First-principles data

Ac3Te2I5 (P21/m, No. 11) by HSE06 → theoretical band gap 2.1 eV
In(OH)2F (Cc, No. 9) by r2SCAN+rVV10 → energy of formation -1.7 eV per atom